Calculated properties

- triclinic Au(AsF<sub>6</sub>)F<sub>2</sub> [P-1, No. 2], anion: F: r2SCAN+D4 hydrolysis energy (forming HF) -0.39 eV per H₂O
- rhombohedral PbPdF<sub>6</sub> [R-3, No. 148], anion: F: r²SCAN hydrolysis energy (forming HF) -0.45 eV per H₂O
- orthorhombic PbThF<sub>6</sub> [Pmn2<sub>1</sub>, No. 31]: r2SCAN+rVV10 hydrolysis energy (forming HF) 1.11 eV per H₂O